Computed values

α-cristobalite SiO2(101) with a single-silanol density of 4.9 nm⁻², band of the antisymmetric C-H stretch of CH2 bonded to two C (2 modes per cell) at the reacting site after the step O-H* + Ir(MeCp)(chd) → O-Ir(chd)* + MeCpH (chd = 1,3-cyclohexadiene), computational cell 1.6 nm² in area | DFT-PBEsol (remark: such values missed their lab check in r2SCAN+rVV10; the product may have lower forms) | harmonic wavenumber (intensity-weighted mean): 2993 cm-1
Si(110) with adsorbed H covering the rest of the surface, band of the Si-H stretch of SiH bonded to three Si (the higher in wavenumber of 2 such; one mode per cell) at the reacting site after the step SiH3CH3(g) → SiH3* + CH3* (at two bonded surface atoms (bare Si and bare Si)), computational cell 1.3 nm² in area | r2SCAN+rVV10 (remark: the product may have lower forms) | harmonic wavenumber: 2176 cm-1 | anharmonic wavenumber (Morse estimate): 2097 cm-1 | harmonic wavenumber with D in place of H: 1565 cm-1
amorphous Si3N4 surface terminated with 4.3 NH2 and 4.3 NH groups per nm², band of the Hf-N stretch of N bonded to two C and Hf (mixed with the torsion of CH3 bonded to N; one mode per cell) at the reacting site after the step N-H* + Hf(NMe2)4 → N-Hf(NMe2)3* + HNMe2, computational cell 1.2 nm² in area | rev-vdW-DF2 (remark: such values missed their lab check in r2SCAN+rVV10; one small patch, and a learned potential made the glass; the product may have lower forms; less sure, as it couples to atoms that were held) | harmonic wavenumber: 290 cm-1
hydroxylated m-HfO2(-111) with 2.3 terminal and 2.3 bridging OH groups per nm², band of the Hf-O stretch of O bonded to Hf and Si (mixed with the antisymmetric Hf-O stretch of O bonded to three Hf and Si; one mode per cell) at the reacting site after the step O-H* + Si2Cl6 → O-Si(SiCl3)Cl2* + HCl (SiCl3 = trichlorosilyl), computational cell 1.3 nm² in area | rev-vdW-DF2 (remark: such values missed their lab check in r2SCAN+rVV10; the product may have lower forms) | harmonic wavenumber: 596 cm-1